DFT results

At the ωB97M-V/SMD//B3LYP-D4 level, the aqueous cleavage of the Si-O bond of SiH(OH)2-OSiH3 (a cluster model of hydrogen silsesquioxane) by HF (3 further explicit waters, etchant at 1 mol/L, associative path) (remark: this method missed its lab check; the change with temperature is unreliable) shows an activation free energy at 80 °C (largest rise from the reactants or any earlier minimum) of 64.1 kJ/mol and a base-10 logarithm of the per-bond Eyring rate in s⁻¹ at 80 °C and an etchant concentration of 1 mol L⁻¹ of 3.4. According to ωB97M-V/SMD//B3LYP-D4, the aqueous SiF$_3$-OSi(OSiH$_3$)$_3$ + F⁻ reaction (Si–O cleavage, SiO$_2$ cluster model) (3 further explicit waters, etchant at 1 mol/L, associative path) (remark: this method missed its lab check; the change with temperature is unreliable) has an activation free energy at 80 °C (largest rise from the reactants or any earlier minimum) of 41.3 kJ/mol and a base-10 logarithm of the per-bond Eyring rate in s⁻¹ at 80 °C and an etchant concentration of 1 mol L⁻¹ of 6.8. At the ωB97M-V/SMD//B3LYP-D4 level, the aqueous-phase reaction of OH⁻ with Si(SiH$_3$)$_2$(OH)-SiH$_3$ (Si cluster model) that breaks the Si-Si bond (1 further explicit water, etchant at 1 mol/L, associative path) (remark: this method missed its lab check; the change with temperature is unreliable; with so few waters the separated reactants lie too high, so the etchant seems too reactive) shows an activation free energy at 80 °C (largest rise from the reactants or any earlier minimum) of 57.4 kJ/mol and a base-10 logarithm of the per-bond Eyring rate in s⁻¹ at 80 °C and an etchant concentration of 1 mol L⁻¹ of 4.4. At the ωB97M-V/SMD//B3LYP-D4 level, HF-induced rupture of the Si–Si bond in the model silicon cluster Si(SiH$_3$)(OH)$_2$-SiH$_3$ in water with HCl present (3 further explicit waters, etchant at 1 mol/L, its parts already together, associative path) (remark: this method missed its lab check; the change with temperature is unreliable) shows an activation free energy at 80 °C (largest rise from the reactants or any earlier minimum) of 95.3 kJ/mol and a log10(k$_{Eyring}$/s⁻¹) per bond at 80 °C with 1 mol/L pre-associated etchant of -1.2. According to ωB97M-V/SMD//B3LYP-D4, the solution-phase oxidation by HO$_2$⁻ of the Ge–Si linkage in Ge(OH)$_2$F–SiH$_3$ (a cluster mimicking SiGe, with water as solvent) (3 further explicit waters, etchant at 1 mol/L, multistep oxidation) (remark: this method missed its lab check; the change with temperature is unreliable; ωB97M-V's barriers for Ge and SiGe are far above those from measured etch rates) has an activation free energy at 80 °C (largest rise from the reactants or any earlier minimum) of 84.2 kJ/mol and a base-10 logarithm of the per-bond Eyring rate in s⁻¹ at 80 °C and an etchant concentration of 1 mol L⁻¹ of 0.4. At the ωB97M-V/SMD//B3LYP-D4 level, Si–H bond oxidation by peracetic acid (PAA) in water for the SiH$_2$(GeH$_3$)-H cluster model of SiGe (3 further explicit waters, etchant at 1 mol/L, multistep oxidation) (remark: this method missed its lab check; the change with temperature is unreliable) shows an activation free energy at 80 °C (largest rise from the reactants or any earlier minimum) of 146.9 kJ/mol and a base-10 logarithm of the per-bond Eyring rate in s⁻¹ at 80 °C and an etchant concentration of 1 mol L⁻¹ of -8.9. According to ωB97M-V/SMD//B3LYP-D4, the aqueous cleavage of the Si-As bond of SiH2(OH)-AsH2 (a cluster model of arsenic-doped silicon) by HF (3 further explicit waters, etchant at 1 mol/L, associative path) (remark: this method missed its lab check; the change with temperature is unreliable) has an activation free energy at 80 °C (largest rise from the reactants or any earlier minimum) of 66.6 kJ/mol and a base-10 logarithm of the per-bond Eyring rate in s⁻¹ at 80 °C and an etchant concentration of 1 mol L⁻¹ of 3.0. At the ωB97M-V/SMD//B3LYP-D4 level, the cleavage of the Ge–Si bond by aqueous OH⁻ in the GeH(GeH$_3$)(SiH$_3$)-SiH$_3$ cluster model of SiGe (3 further explicit waters, etchant at 1 mol/L, direct path with no adduct) (remark: this method missed its lab check; the change with temperature is unreliable; ωB97M-V's barriers for Ge and SiGe are far above those from measured etch rates) shows an activation free energy at 80 °C (largest rise from the reactants or any earlier minimum) of 136.8 kJ/mol and a base-10 logarithm of the per-bond Eyring rate in s⁻¹ at 80 °C and an etchant concentration of 1 mol L⁻¹ of -7.4. According to ωB97M-V/SMD//B3LYP-D4, the aqueous cleavage of the In-O bond of In(OH)2(H2O)-OIn(OH)2(H2O) (a cluster model of In2O3) by NH3 (3 further explicit waters, etchant at 1 mol/L, a path on which the metal first binds the new group) (remark: this method missed its lab check; the change with temperature is unreliable; the metal has fewer neighbors than in many solids, so may react far more easily than its film; the metal may hold too few waters; ωB97M-V's barriers on metals are below measured ones; forms with a further bridge, which can be much lower, were left out) has an activation free energy at 80 °C (largest rise from the reactants or any earlier minimum) of 44.7 kJ/mol and a base-10 logarithm of the per-bond Eyring rate in s⁻¹ at 80 °C and an etchant concentration of 1 mol L⁻¹ of 6.3. At the ωB97M-V/SMD//B3LYP-D4 level, the aqueous B(OH)$_2$-NHSiH$_3$ + F⁻ reaction (B–N cleavage, SiBN cluster model) (3 further explicit waters, etchant at 1 mol/L, associative path) (remark: this method missed its lab check; the change with temperature is unreliable) shows an activation free energy at 80 °C (largest rise from the reactants or any earlier minimum) of 83.7 kJ/mol and a base-10 logarithm of the per-bond Eyring rate in s⁻¹ at 80 °C and an etchant concentration of 1 mol L⁻¹ of 0.5. According to ωB97M-V/SMD//B3LYP-D4, the aqueous cleavage of the Si-H bond of Si(OSiH3)(SiH3)2-H (a cluster model of silicon's native oxide) by F⁻ (3 further explicit waters, etchant at 1 mol/L, associative path) (remark: this method missed its lab check; the change with temperature is unreliable) has an activation free energy at 80 °C (largest rise from the reactants or any earlier minimum) of 99.5 kJ/mol and a base-10 logarithm of the per-bond Eyring rate in s⁻¹ at 80 °C and an etchant concentration of 1 mol L⁻¹ of -1.9. At the ωB97M-V/SMD//B3LYP-D4 level, Si nitride Si-N bond cleavage by HF$_2$⁻ (Si(NH$_2$)$_2$(OH)-N(SiH$_3$)$_2$ cluster, aqueous phase) (3 further explicit waters, etchant at 1 mol/L, associative path) (remark: this method missed its lab check; the change with temperature is unreliable; probably overstates the barrier, as another protonated group would leave first; ωB97M-V's Si-N barriers are far below those from measured etch rates) shows an activation free energy at 80 °C (largest rise from the reactants or any earlier minimum) of 61.5 kJ/mol and a base-10 logarithm of the per-bond Eyring rate in s⁻¹ at 80 °C and an etchant concentration of 1 mol L⁻¹ of 3.8.